Computed values

| Formula | System | Method | Remark | Si 2p CLS vs. the same atom with the defect absent [eV] | Contribution of initial-state effects to the silicon 2p XPS shift compared with the same atom without the defect [eV] | Final-state contribution to the Si 2p core-level shift relative to the same atom without the defect [eV] |
|---|---|---|---|---|---|---|
| SiO₂/Si(001) (model 3) | Si atom (bonded to 1 H at 1.47 Å, 2 O at 1.62 to 1.76 Å and 1 Si at 2.31 Å; bonded to the added H; 0.2 Å into the Si from the interface) at interstitial H (charge +1; 0.5 Å into the amorphous SiO2 from the interface) in a stack | PBEsol ΔSCF on HSE06 geometries | atoms' shifts narrowly missed their lab check; one small model of the interface; includes a wider rearrangement of the stack; the frozen core made Si's shifts 12% too large in test molecules | 0.50 | 0.64 | -0.14 |